Computed values

| crystal | case | method | remark | core-level Cu 2p3/2 binding energy (from the Fermi level, calibrated to one measured line) [eV] | core-level Cu 2p3/2 binding-energy shift (relative to the substrate's own line) [eV] |
|---|---|---|---|---|---|
| clean Cu(111) | surface Cu atom (bonded to H and 9 Cu, and to Al of the adsorbate; 0.1 Å above the adsorbate-free surface's top heavy atom) beside the adsorbed product of the step AlHMe2 → AlMe2* + H*, coverage 1.14 per nm² | PBEsol ΔSCF on r²SCAN+rVV10 geometries | its lab check passed, but had no case like this; the product may have lower forms | 933.02 | 0.21 |